Computed values

| crystal | symmetry | case | theory | calculated energy gap [eV] |
|---|---|---|---|---|
| Ca2Mg3Au2Ga | Cm | (010) surface, 6.5 Å film | PBEsol | 0.00 |
| PtNi2 | - | (010) film, about 11 Å thick, with Fe for the outermost Ni | LDA | 0.00 |
| Cs2TiF6 | Fm-3m | - | HISS+SOC | 8.43 |
| Ti6Sn2Pt | P-62m | - | LDA | 0.00 |